Computed values

the reaction Al(CH3CH(CH2)CH3)Cl2* → AlCl2* + CH3CH(CH2)CH3* on Al/Co-terminated CoAl(110); harmonic transition-state theory on optB88-vdW//rev-vdW-DF2 (remark: the same calculation in rev-vdW-DF2 missed its lab check on barriers; no saddle, as the path falls straight to the products); log10 of the forward rate constant in s⁻¹ at 200 °C: 10.0; log10 of the forward rate constant in s⁻¹ at 300 °C: 10.4; log10 of the forward rate constant in s⁻¹ at 400 °C: 10.7; log10 kb (s⁻¹ per site, unit coverages) at 300 °C: 9.6; reactive sticking coefficient at 300 °C (log10): 0.0
otherwise H-covered Si(001)-2×1, with its top two layers of Ge, reaction Cl* + H* → HCl(g) (recombinative desorption) at the two atoms of one dimer (Ge-Cl and Ge-H), surface cell area 2.36 nm²; transition-state theory on HSE06-D3(BJ)//r2SCAN+rVV10 (remark: r2SCAN+rVV10 missed its lab check on barriers; the products lie above the transition state); lg(k/s⁻¹) at 400 °C: -0.1; lg(k/s⁻¹) at 600 °C: 3.0; lg(k/s⁻¹) at 800 °C: 4.9; lg(k/s⁻¹) at 1000 °C: 6.2